Simulation summary

Q: What does r2SCAN give for CsMgPO4 in P21/c?
A: The vibrational Helmholtz energy A_vib at 50 K is 79 meV per atom, the vibrational Helmholtz energy A_vib at 100 K is 76 meV per atom, the vibrational Helmholtz energy A_vib at 200 K is 62 meV per atom, the vibrational Helmholtz energy A_vib at 298 K is 41 meV per atom, the vibrational Helmholtz energy A_vib at 600 K is -56 meV per atom and the vibrational Helmholtz energy A_vib at 1000 K is -237 meV per atom.

Q: What does r2SCAN give for Li6TeO6 in R-3, rhombohedral?
A: The vibrational Helmholtz energy A_vib at 50 K is 76 meV per atom, the vibrational Helmholtz energy A_vib at 100 K is 75 meV per atom, the vibrational Helmholtz energy A_vib at 200 K is 70 meV per atom, the vibrational Helmholtz energy A_vib at 298 K is 58 meV per atom, the vibrational Helmholtz energy A_vib at 600 K is -13 meV per atom and the vibrational Helmholtz energy A_vib at 1000 K is -162 meV per atom.

Q: What does r²SCAN+rVV10 give for ReCs2Cl6 in Fm-3m, cubic?
A: The vibrational Helmholtz energy A_vib at 50 K is 26 meV per atom, the vibrational Helmholtz energy A_vib at 100 K is 20 meV per atom, the vibrational Helmholtz energy A_vib at 200 K is -5 meV per atom, the vibrational Helmholtz energy A_vib at 298 K is -41 meV per atom, the vibrational Helmholtz energy A_vib at 600 K is -194 meV per atom and the vibrational Helmholtz energy A_vib at 1000 K is -457 meV per atom.

Q: What does r²SCAN+rVV10 give for ordered AgIn0.5Ga0.5TeSe in C2, monoclinic?
A: The vibrational Helmholtz energy A_vib at 50 K is 20 meV per atom, the vibrational Helmholtz energy A_vib at 100 K is 12 meV per atom, the vibrational Helmholtz energy A_vib at 200 K is -17 meV per atom, the vibrational Helmholtz energy A_vib at 298 K is -58 meV per atom, the vibrational Helmholtz energy A_vib at 600 K is -228 meV per atom and the vibrational Helmholtz energy A_vib at 1000 K is -513 meV per atom.

Q: What does r2SCAN give for SrTiN2 in P4/nmm?
A: The vibrational Helmholtz energy A_vib at 50 K is 65 meV per atom, the vibrational Helmholtz energy A_vib at 100 K is 63 meV per atom, the vibrational Helmholtz energy A_vib at 200 K is 53 meV per atom, the vibrational Helmholtz energy A_vib at 298 K is 36 meV per atom, the vibrational Helmholtz energy A_vib at 600 K is -53 meV per atom and the vibrational Helmholtz energy A_vib at 1000 K is -227 meV per atom.

Task: estimate the r2SCAN result for pyrochlore Hf2La2O7 in Fd-3m, cubic.
Answer: vibrational Helmholtz energy A_vib at 50 K 57 meV per atom, vibrational Helmholtz energy A_vib at 100 K 55 meV per atom, vibrational Helmholtz energy A_vib at 200 K 43 meV per atom, vibrational Helmholtz energy A_vib at 298 K 23 meV per atom, vibrational Helmholtz energy A_vib at 600 K -76 meV per atom and vibrational Helmholtz energy A_vib at 1000 K -263 meV per atom

Q: What does r2SCAN give for Ag2CaF8 in P4/mcc, tetragonal?
A: The vibrational Helmholtz energy A_vib at 50 K is 49 meV per atom, the vibrational Helmholtz energy A_vib at 100 K is 46 meV per atom, the vibrational Helmholtz energy A_vib at 200 K is 31 meV per atom, the vibrational Helmholtz energy A_vib at 298 K is 8 meV per atom, the vibrational Helmholtz energy A_vib at 600 K is -104 meV per atom and the vibrational Helmholtz energy A_vib at 1000 K is -310 meV per atom.

Task: estimate the r²SCAN+rVV10 result for Ag3SbSe4 in Pmn2_1, orthorhombic.
Answer: vibrational Helmholtz energy A_vib at 50 K 19 meV per atom, vibrational Helmholtz energy A_vib at 100 K 10 meV per atom, vibrational Helmholtz energy A_vib at 200 K -22 meV per atom, vibrational Helmholtz energy A_vib at 298 K -65 meV per atom, vibrational Helmholtz energy A_vib at 600 K -242 meV per atom and vibrational Helmholtz energy A_vib at 1000 K -536 meV per atom

Task: estimate the r²SCAN+U result for Mn3SnO8 in P63mc.
Answer: vibrational Helmholtz energy A_vib at 50 K 80 meV per atom, vibrational Helmholtz energy A_vib at 100 K 79 meV per atom, vibrational Helmholtz energy A_vib at 200 K 74 meV per atom, vibrational Helmholtz energy A_vib at 298 K 63 meV per atom, vibrational Helmholtz energy A_vib at 600 K -5 meV per atom and vibrational Helmholtz energy A_vib at 1000 K -149 meV per atom

Q: What does r2SCAN give for Al2FeTi in F-43m, cubic?
A: The vibrational Helmholtz energy A_vib at 50 K is 47 meV per atom, the vibrational Helmholtz energy A_vib at 100 K is 46 meV per atom, the vibrational Helmholtz energy A_vib at 200 K is 35 meV per atom, the vibrational Helmholtz energy A_vib at 298 K is 15 meV per atom, the vibrational Helmholtz energy A_vib at 600 K is -87 meV per atom and the vibrational Helmholtz energy A_vib at 1000 K is -280 meV per atom.

Task: estimate the r2SCAN result for DyWB4 in Pbam.
Answer: vibrational Helmholtz energy A_vib at 50 K 86 meV per atom, vibrational Helmholtz energy A_vib at 100 K 85 meV per atom, vibrational Helmholtz energy A_vib at 200 K 79 meV per atom, vibrational Helmholtz energy A_vib at 298 K 66 meV per atom, vibrational Helmholtz energy A_vib at 600 K -4 meV per atom and vibrational Helmholtz energy A_vib at 1000 K -149 meV per atom

Q: What does r2SCAN give for K5Li2EuF10 in Pnma?
A: The vibrational Helmholtz energy A_vib at 50 K is 43 meV per atom, the vibrational Helmholtz energy A_vib at 100 K is 40 meV per atom, the vibrational Helmholtz energy A_vib at 200 K is 25 meV per atom, the vibrational Helmholtz energy A_vib at 298 K is 1 meV per atom, the vibrational Helmholtz energy A_vib at 600 K is -115 meV per atom and the vibrational Helmholtz energy A_vib at 1000 K is -326 meV per atom.

Task: estimate the r²SCAN+U result for ZnVO3 in Cmcm.
Answer: vibrational Helmholtz energy A_vib at 50 K 69 meV per atom, vibrational Helmholtz energy A_vib at 100 K 68 meV per atom, vibrational Helmholtz energy A_vib at 200 K 58 meV per atom, vibrational Helmholtz energy A_vib at 298 K 41 meV per atom, vibrational Helmholtz energy A_vib at 600 K -46 meV per atom and vibrational Helmholtz energy A_vib at 1000 K -216 meV per atom

Q: What does r2SCAN give for ThCN in C2/m?
A: The vibrational Helmholtz energy A_vib at 50 K is 67 meV per atom, the vibrational Helmholtz energy A_vib at 100 K is 65 meV per atom, the vibrational Helmholtz energy A_vib at 200 K is 53 meV per atom, the vibrational Helmholtz energy A_vib at 298 K is 33 meV per atom, the vibrational Helmholtz energy A_vib at 600 K is -67 meV per atom and the vibrational Helmholtz energy A_vib at 1000 K is -254 meV per atom.

Q: What does r2SCAN give for LiB6C in Amm2, orthorhombic?
A: The vibrational Helmholtz energy A_vib at 50 K is 130 meV per atom, the vibrational Helmholtz energy A_vib at 100 K is 130 meV per atom, the vibrational Helmholtz energy A_vib at 200 K is 129 meV per atom, the vibrational Helmholtz energy A_vib at 298 K is 124 meV per atom, the vibrational Helmholtz energy A_vib at 600 K is 88 meV per atom and the vibrational Helmholtz energy A_vib at 1000 K is -7 meV per atom.

Task: estimate the r2SCAN result for Re2Ho in P6_3/mmc, hexagonal.
Answer: vibrational Helmholtz energy A_vib at 50 K 23 meV per atom, vibrational Helmholtz energy A_vib at 100 K 18 meV per atom, vibrational Helmholtz energy A_vib at 200 K -5 meV per atom, vibrational Helmholtz energy A_vib at 298 K -40 meV per atom, vibrational Helmholtz energy A_vib at 600 K -192 meV per atom and vibrational Helmholtz energy A_vib at 1000 K -452 meV per atom

Q: What does r2SCAN give for NaIO2F2 in Cmcm, orthorhombic?
A: The vibrational Helmholtz energy A_vib at 50 K is 53 meV per atom, the vibrational Helmholtz energy A_vib at 100 K is 49 meV per atom, the vibrational Helmholtz energy A_vib at 200 K is 34 meV per atom, the vibrational Helmholtz energy A_vib at 298 K is 10 meV per atom, the vibrational Helmholtz energy A_vib at 600 K is -102 meV per atom and the vibrational Helmholtz energy A_vib at 1000 K is -308 meV per atom.

Q: What does r2SCAN give for Y6BaSi3B6O24F2 in P3m1, trigonal?
A: The vibrational Helmholtz energy A_vib at 50 K is 94 meV per atom, the vibrational Helmholtz energy A_vib at 100 K is 93 meV per atom, the vibrational Helmholtz energy A_vib at 200 K is 87 meV per atom, the vibrational Helmholtz energy A_vib at 298 K is 75 meV per atom, the vibrational Helmholtz energy A_vib at 600 K is 8 meV per atom and the vibrational Helmholtz energy A_vib at 1000 K is -133 meV per atom.

Task: estimate the r²SCAN+rVV10 result for Cs2Mn3S4 in Ibam.
Answer: vibrational Helmholtz energy A_vib at 50 K 31 meV per atom, vibrational Helmholtz energy A_vib at 100 K 26 meV per atom, vibrational Helmholtz energy A_vib at 200 K 5 meV per atom, vibrational Helmholtz energy A_vib at 298 K -27 meV per atom, vibrational Helmholtz energy A_vib at 600 K -167 meV per atom and vibrational Helmholtz energy A_vib at 1000 K -412 meV per atom

Q: What does r2SCAN give for La3Pd4Ge4 in Immm?
A: The vibrational Helmholtz energy A_vib at 50 K is 21 meV per atom, the vibrational Helmholtz energy A_vib at 100 K is 15 meV per atom, the vibrational Helmholtz energy A_vib at 200 K is -11 meV per atom, the vibrational Helmholtz energy A_vib at 298 K is -49 meV per atom, the vibrational Helmholtz energy A_vib at 600 K is -209 meV per atom and the vibrational Helmholtz energy A_vib at 1000 K is -481 meV per atom.

Q: What does r2SCAN give for La2ScTaO7 in Imma?
A: The vibrational Helmholtz energy A_vib at 50 K is 59 meV per atom, the vibrational Helmholtz energy A_vib at 100 K is 57 meV per atom, the vibrational Helmholtz energy A_vib at 200 K is 46 meV per atom, the vibrational Helmholtz energy A_vib at 298 K is 27 meV per atom, the vibrational Helmholtz energy A_vib at 600 K is -69 meV per atom and the vibrational Helmholtz energy A_vib at 1000 K is -252 meV per atom.

Task: estimate the r2SCAN result for ZnSeO3 in Pbca, orthorhombic.
Answer: vibrational Helmholtz energy A_vib at 50 K 65 meV per atom, vibrational Helmholtz energy A_vib at 100 K 63 meV per atom, vibrational Helmholtz energy A_vib at 200 K 51 meV per atom, vibrational Helmholtz energy A_vib at 298 K 32 meV per atom, vibrational Helmholtz energy A_vib at 600 K -63 meV per atom and vibrational Helmholtz energy A_vib at 1000 K -243 meV per atom

Task: estimate the r2SCAN result for MgZr(BO3)2 in R-3.
Answer: vibrational Helmholtz energy A_vib at 50 K 100 meV per atom, vibrational Helmholtz energy A_vib at 100 K 99 meV per atom, vibrational Helmholtz energy A_vib at 200 K 94 meV per atom, vibrational Helmholtz energy A_vib at 298 K 82 meV per atom, vibrational Helmholtz energy A_vib at 600 K 18 meV per atom and vibrational Helmholtz energy A_vib at 1000 K -117 meV per atom

Q: What does r2SCAN give for LaGe5 in Immm, orthorhombic?
A: The vibrational Helmholtz energy A_vib at 50 K is 21 meV per atom, the vibrational Helmholtz energy A_vib at 100 K is 15 meV per atom, the vibrational Helmholtz energy A_vib at 200 K is -10 meV per atom, the vibrational Helmholtz energy A_vib at 298 K is -48 meV per atom, the vibrational Helmholtz energy A_vib at 600 K is -206 meV per atom and the vibrational Helmholtz energy A_vib at 1000 K is -476 meV per atom.